Computed values

Calculations on Mg substituting for In, with H added, near the a-HfO2/a-In2O3 interface (3.0 Å from interface 1 on the amorphous In2O3 side) with TASK (remark: one site in one model; a metastable level in HSE06; the glass itself may hold the carrier; the same calculation in HSE06 missed its lab check) yield a transition level above valence band of amorphous In2O3 (+1/0) of 0.10 eV.